{"compound": "tetragonal Pd2AgHg", "space_group": "No. 139", "method": "PBEsol", "E_form [eV/atom]": -0.19}
{"compound": "tetragonal Ag2ZnSiO4", "space_group": "No. 82", "method": "HSE06", "calculated direct band gap [eV]": 2.53}
{"compound": "Y5PdAu4Ga30", "space_group": "P4/m", "method": "r2SCAN", "volumetric mass density [g/cc]": 7.51, "energy relative to competing phases [meV/atom]": 42, "cohesive energy of the solid [eV/atom]": 3.45, "total density of states (TDOS) at EF [per eV per atom]": 0.25}
{"compound": "wurtzite beryllia", "method": "r2SCAN", "max. k_t² [%]": 0.2, "piezoelectric charge coefficient d33 along the direction of its maximum [pC/N]": 0.6, "highest longitudinal piezoelectric stress constant [C/m2]": 0.26, "highest e31,f of a substrate-clamped film [C/m2]": 0.21, "maximum longitudinal piezoelectric voltage coefficient [mV m/N]": 9.8, "maximum energy harvesting figure of merit e31,f²/ε [GPa]": 0.7}
{"compound": "hexagonal Mo5SiP4", "space_group": "No. 187", "method": "r2SCAN", "E_form [eV/atom]": -0.63}
{"compound": "Zn2AuGaSe4", "space_group": "I-42m", "system": "(102) surface", "method": "r2SCAN", "surface energy σ [J/m2]": 0.31}
{"compound": "hexagonal KY2CCl2", "space_group": "No. 194", "method": "r2SCAN", "compression modulus [GPa]": 55}
{"compound": "YHfZrPt2AuSb4", "space_group": "I212121", "method": "r2SCAN with independent particles and HSE06's gap, where absorption reaches 1 per μm", "remark": "by direct transitions alone, 0.19 eV above the indirect gap", "optical absorption edge taken at α = 1 μm⁻¹ [eV]": 1.01}
{"compound": "orthorhombic Hf2BeB", "space_group": "No. 38", "method": "PBEsol", "compression modulus [GPa]": 154}
{"compound": "MgZrO3", "space_group": "R3c", "method": "r2SCAN", "highest principal lattice thermal conductivity (LTC) at 300 K from an r2SCAN phonon BTE calculation [W/(m K)]": 11.26, "lattice heat conductivity over linear thermal expansivity (λ_lat/α) at 300 K with the r2SCAN functional [MW/m]": 1.34}
{"compound": "tetragonal indium monobismuthide", "space_group": "No. 123", "method": "r2SCAN", "compression modulus [GPa]": 43}
{"compound": "orthorhombic MgCoAlO4", "space_group": "No. 74", "method": "r2SCAN+U", "G-modulus [GPa]": 98, "modulus of elasticity [GPa]": 254}
{"compound": "trigonal AgBi4Te2", "space_group": "No. 156", "method": "r2SCAN+rVV10", "volume per atom [A^3/atom]": 32.5}
{"compound": "hexagonal Ir2Sb3", "space_group": "No. 194", "method": "PBEsol", "volume per atom [A^3/atom]": 21.0}
{"compound": "ScPdBi", "space_group": "F-43m", "system": "temperature: 300, grain: 50", "method": "Boltzmann equation in PET-MAD, on a structure that the potential relaxed and DFT didn't", "direction-averaged κL for 50 nm grains at 300 K from the phonon BTE with an MLIP [W/(m K)]": 3.44}
{"compound": "cubic PaFeBi", "space_group": "No. 216", "method": "r2SCAN", "G-modulus [GPa]": 40, "modulus of elasticity [GPa]": 103}
{"compound": "HfTiNb4O8N4", "space_group": "C2/m", "system": "(100) surface", "method": "r2SCAN", "surface energy σ [J/m2]": 0.89}
{"compound": "monoclinic BiSn4PTe4", "space_group": "No. 8", "system": "species: O2", "method": "r2SCAN", "energy released on O2 uptake [eV per molecule]": 6.42, "first-step gravimetric O2 capacity [%]": 4.6}
{"compound": "orthorhombic LiMg2SbP", "space_group": "No. 63", "method": "r2SCAN, for the best-conducting or the mean polarisation", "threshold energy for interband transitions to give ε″ = 1 (most conductive or averaged polarisation) [eV]": 2.33, "energy of the lowest-lying plasmon mode for the most conducting or the mean polarization [eV]": 2.22}
{"compound": "MgZn4O5", "space_group": "Imm2", "method": "TASK", "calculated band gap Eg [eV]": 2.44, "experiment": "Zn0.8Mg0.2O (alloy, wurtzite, P63mc): optical gap = 3.75 eV (film, 300 K, nominal composition, Mg fraction 0.1725 by EDX, Tauc plot of absorption)"}
{"compound": "rhombohedral Sr2Cu3Zn8Al6(10-11) surface", "space_group": "No. 166", "method": "PBEsol", "surface energy σ [J/m2]": 1.07}
{"compound": "monoclinic lanthanum orthoantimonate", "space_group": "No. 14", "system": "wavelength: 213, thickness: 1200, diameter: 40, bias: 3, gap: HSE06, bands: semilocal", "method": "a photodiode's simulation (drift-diffusion, with HSE06's gap and AMSET on r2SCAN's bands)", "bandwidth (BW) as a photodiode [GHz]": 5.45, "QE at 213 nm [%]": 100, "bandwidth × quantum efficiency [GHz]": 5.45, "saturation photocurrent density [A/cm²]": 895.6}
{"compound": "Na3Pt2", "space_group": "R-3c", "method": "r2SCAN", "volume per atom [A^3/atom]": 21.0}
{"compound": "monoclinic Ca2Fe2N3", "space_group": "No. 12", "method": "r2SCAN, Reuss's bound at 300 K", "bulk modulus in the Reuss approximation at T = 300 K from the r2SCAN meta-GGA [GPa]": 108.5}
{"compound": "trigonal YSi3O", "space_group": "No. 164", "method": "r2SCAN", "volumetric mass density [g/cc]": 3.43, "energy relative to competing phases [meV/atom]": 43, "cohesive energy of the solid [eV/atom]": 5.57}
{"compound": "rhombohedral Sn4Sb2Te", "space_group": "No. 166", "method": "r2SCAN", "volumetric mass density [g/cc]": 6.59, "energy relative to competing phases [meV/atom]": 37, "cohesive energy of the solid [eV/atom]": 2.94, "total density of states (TDOS) at EF [per eV per atom]": 0.19}
{"compound": "tetragonal CaSnSe2", "space_group": "No. 123", "method": "HSE06", "net magnetization [μB per atom]": 0.00}
{"compound": "La2Bi", "space_group": "I4/mmm", "method": "r2SCAN+rVV10", "volume per atom [A^3/atom]": 34.0}
{"compound": "kotulskite (palladium monotelluride)", "space_group": "No. 194", "method": "phonons alone in r2SCAN, at 300 K", "electron mean free path λ at 300 K (r2SCAN) [nm]": 4.4}
{"compound": "tetragonal MgCd7Te16", "space_group": "No. 81", "method": "r2SCAN+rVV10", "volume per atom [A^3/atom]": 33.2}
{"compound": "orthorhombic In2SnTe3", "space_group": "No. 71", "method": "r2SCAN+rVV10", "volume per atom [A^3/atom]": 30.4}
{"compound": "tetragonal silicon dioxide(1 0 0) surface", "space_group": "No. 122", "system": "alternative slab cut", "method": "r2SCAN", "remark": "may be polar", "surface energy σ [J/m2]": 3.25, "experiment": "SiO2 (amorphous): mean surface energy = 0.26 J/m² (siloxane (Si-O-Si) surface)"}